Simulation summary

Hf2Ta2C3 [R-3m] / r2SCAN meta-GGA / modulus of rigidity 183 GPa / modulus of elasticity 443 GPa
LaCoAsH [P4/nmm] / r2SCAN meta-GGA / modulus of rigidity 55 GPa / modulus of elasticity 135 GPa